Computed values

Crystal; Symmetry; Case; Functional; Remark; Result; measured
a free-standing (010) film of 6 cation layers cut from antipolar orthorhombic (Pbca) ZrO2; -; indexed on a 10.1 × 5.3 × 5.1 Å cell, bare; PBEsol on r2SCAN+rVV10 geometries; "not checked against measurements; it may have no barrier to the lower form; only metastable"; "surface energy γ (mean of both faces) 1.57 J m⁻²; ΔE_tot w.r.t. the bulk P21/c phase 460.5 meV per cation; absolute difference in E_vac between the top and bottom surfaces 0.00 eV"; -
unsupported 6-cation-layer HfO2 (001) slab cleaved from the antipolar Pbca phase; -; bare slab, Miller indices for a 10.0 × 5.2 × 5.0 Å cell; one-shot HSE06 on r2SCAN+rVV10 orbitals and geometries; "not checked against measurements; it may have no barrier to the lower form; only metastable"; "surface energy γ (mean of both faces) 1.75 J m⁻²; ΔE_tot w.r.t. the bulk P21/c phase 531.5 meV per cation"; -
freestanding (110)-oriented rutile SnO2 (P42/mnm) film 4 cation layers thick; -; 2×1 slab, coverage of 2 NH3 per 43 Å² on each face; LDA on r2SCAN+rVV10 geometries; not checked against measurements; "surface energy γ (mean of both faces, relative to the crystal and free NH3 at 0 K) -0.15 J m⁻²; energy with respect to bulk rutile (P42/mnm) and gas-phase NH3 at 0 K -49.0 meV per cation; ΔE_ads per NH3 vs. the bare slab (exothermic if negative) -2.002 eV"; -
Ni; Fm-3m; (331) surface, unreconstructed, vicinal to (111); RPBE on rescaled PBEsol geometries; not checked against measurements; surface energy γ 1.95 J m⁻²; Ni (Fm-3m): mean surface energy = 1.9 J/m² (solid-vapour, near melting point)
a free-standing (010) film of 10 cation layers cut from β (C2/m) Ga2O3; -; indexed on a 12.2 × 3.0 × 5.8 Å cell, at -2% biaxial strain, bare; PBEsol on r2SCAN+rVV10 geometries; not checked against measurements; "surface energy γ (mean of both faces, relative to the equally strained crystal) 1.35 J m⁻²; energy relative to the bulk β (C2/m) phase without strain 305.4 meV per cation"; -
a free-standing (110) film of 4 cation layers cut from α-PbO2-type (Pbcn) GeO2; -; indexed on a 4.3 × 5.3 × 4.8 Å cell, with 2 H2O taken up on each face per 33 Å² cell; r2SCAN+rVV10; this method missed its lab check; "surface energy γ (mean of both faces, relative to the crystal and free H2O at 0 K) -0.33 J m⁻²; ΔE_ads per H2O vs. the bare slab (exothermic if negative) -2.070 eV"; -
Rh; Fm-3m; (5 5 -1) surface, miscut from (110), without reconstruction; PBEsol; not checked against measurements; surface energy γ 2.85 J m⁻²; -
isolated slab with 5 metal-atom layers built from bulk P42/nmc Hf0.5Zr0.5O2 in the (101) orientation; -; indexing cell: 3.6 × 3.6 × 5.2 Å, cation order: alternating Hf/Zr planes, H2O coverage: 2 per 45 Å² cell on each face; LDA on r2SCAN+rVV10 geometries; "the same calculation in r2SCAN+rVV10 missed its lab check; it may have no barrier to the lower form; only metastable"; surface energy γ (mean of both faces, relative to the crystal and free H2O at 0 K) 0.30 J m⁻²; -
free-standing θ-Al2O3(100) slab (C2/m) with 6 cation layers; -; 1 O removed per face with 2 Cl added for each, per 33 Å² cell, 2×1 periodicity, orientation indexed to a = 11.8 Å, b = 2.9 Å, c = 5.6 Å; r2SCAN on r2SCAN+rVV10 geometries; not checked against measurements; "surface energy γ (mean of both faces, relative to the crystal and free HCl and H2O at 0 K) 1.08 J m⁻²; energy relative to bulk α-corundum (R-3c) and free HCl and H2O at 0 K 237.7 meV per cation; energy of the parent polymorph referenced to bulk α (corundum, R-3c) 54.6 meV per cation; E_sub per substitution of 2 Cl for one O on the pristine slab, using HCl and producing H2O (negative when energetically favoured) 0.578 eV; absolute difference in E_vac between the top and bottom surfaces 0.01 eV"; -
W; Im-3m; (301) surface, unreconstructed, vicinal to (100); PBEsol; not checked against measurements; surface energy γ 4.12 J m⁻²; W (Im-3m): mean surface energy = 2.8 J/m² (solid-vapor surface)
a free-standing (100) film of 8 cation layers cut from anatase (I41/amd) TiO2; -; 2×1 cell, with 2 × (O replaced by 2 Cl) on each face per 72 Å² cell; LDA on r2SCAN+rVV10 geometries; not checked against measurements; "surface energy γ (mean of both faces, relative to the crystal and free HCl and H2O at 0 K) 0.36 J m⁻²; E_sub per substitution of 2 Cl for one O on the pristine slab, using HCl and producing H2O (negative when energetically favoured) -1.233 eV; absolute difference in E_vac between the top and bottom surfaces 0.00 eV"; -
free-standing wurtzite (P6_3mc) ZnO(11-20) slab with 10 cation layers; -; 1 O replaced by 2 Cl apiece on each surface per 29 Å² cell; PBEsol on r2SCAN+rVV10 geometries; not checked against measurements; "surface energy γ (mean of both faces, relative to the crystal and free HCl and H2O at 0 K) 0.09 J m⁻²; energy relative to the bulk wurtzite (P63mc) phase and free HCl and H2O at 0 K 15.6 meV per cation; E_sub per substitution of 2 Cl for one O on the pristine slab, using HCl and producing H2O (negative when energetically favoured) -1.744 eV; absolute difference in E_vac between the top and bottom surfaces 0.01 eV"; -
freestanding (111)-oriented cubic fluorite CeO2 (Fm-3m) film 5 cation layers thick; -; NH groups replacing surface oxygen one for one, 3 per 51 Å² on each face; r2SCAN on r2SCAN+rVV10 geometries; not checked against measurements; "surface energy γ (mean of both faces, relative to the crystal and free NH3 and H2O at 0 K) 2.14 J m⁻²; energy relative to the bulk cubic (fluorite, Fm-3m) phase and free NH3 and H2O at 0 K 682.0 meV per cation; reaction energy ΔE per replacement of O with NH on the pristine film, consuming NH3 and releasing H2O (negative if favourable) 1.379 eV"; -
free-standing wurtzite (P6_3mc) AlN(11-20) slab with 10 cation layers; -; H2O coverage of 4 per 27 Å² on each side; r2SCAN+rVV10; this method missed its lab check; surface energy γ (mean of both faces, relative to the crystal and free H2O at 0 K) -2.73 J m⁻²; -